First-principles data

According to LAK, PtZrS4 in P2/m (-4.5% biaxial strain in the (100) plane) has an electron band mass of 0.60 m_0.

At the PBEsol level, a two-dimensional crystal of ordered W0.5Mo0.5Se2 (remark: doubtful) shows an electron band mass of 0.67 m_0.

At the r²SCAN level, LiBaScTeO6 in F-43m shows an electron band mass of 1.23 m_0.

In the lab, Cd2SnO4 (phase not stated) shows an electron mass of 0.39 m_e (film, 7e+20 carriers per cm³, 298 K, degenerate n-type, sputtered, from imaginary permittivity, optical Drude analysis). At the PBEsol level, cadmium stannate in Pbam shows an electron band mass of 0.13 m_0.

At the PBE+D3(BJ) level, ordered InTe0.5Se0.25S0.25 in P3m1 (-4.5% biaxial strain in the (0001) plane) shows an electron band mass of 0.09 m_0.

At the PBEsol level, ordered Mg0.5Cd0.5SnO3 in R3 (at 10 GPa) shows an electron band mass of 0.24 m_0.

At the PBE level, AlGaYN3 in Imm2 (at 4 GPa) shows an electron band mass of 0.19 m_0.

At the PBE level, VBiCa2O6 in I4/m (remark: doubtful) shows an electron band mass of 2.84 m_0.

According to PW91, ordered Sn0.25Si0.75S2 in C2 (+5.4% shear strain between [010] and [001]) has an electron band mass of 0.63 m_0.

According to PBE, WCa2TeO8 in I-4 has an electron band mass of 1.13 m_0.

According to r²SCAN, ordered Na0.75Li0.25AlO2 in C2 has an electron band mass of 0.45 m_0.

According to PBE, Mg2PCl in R3m (remark: doubtful: the gap is so narrow that the bands may be inverted) has an electron band mass of 0.18 m_0.

According to AM05, HfSiC2 in P3m1 has an electron band mass of 0.33 m_0.

At the PBE level, PbSnTl2I6 in P4/mmm shows an electron band mass of 0.11 m_0.

At the r²SCAN level, ordered In0.5Ga1.5O3 in Cm (-3% biaxial strain in the (010) plane, other dimensions held) shows an electron band mass of 0.25 m_0.

According to PBE, ordered Na1.5Li1.5As in P3m1 has an electron band mass of 0.10 m_0.

At the r²SCAN level, SnSiO4 in Pmma shows an electron band mass of 0.55 m_0.

According to PBE, Sn3Sr2BaO9 in P4/mmm (-3% biaxial strain in the (001) plane) has an electron band mass of 0.20 m_0.

At the PBEsol level, InAl2PAs2 in I-4m2 (at 2 GPa) (remark: doubtful) shows an electron band mass of 0.33 m_0.

At the PBEsol level, Ge3Si3N8 in R3 (-2.4% biaxial strain in the (10-10) plane) shows an electron band mass of 0.43 m_0.

At the r²SCAN level, potassium dichloroargentate in P-3m1 shows an electron band mass of 0.39 m_0.

At the LDA level, ZnSn7O8 in Pmm2 (-0.5% biaxial strain in the (001) plane) shows an electron band mass of 0.39 m_0.

According to PBEsol, ordered Sr0.5Ca1.5ZnN2 in Amm2 (+0.75% biaxial strain in the (001) plane) has an electron band mass of 1.30 m_0.

At the PBEsol level, cesium dihydrogen phosphate in P2_1/m (+2.25% shear strain between [001] and [010]) shows an electron band mass of 0.47 m_0.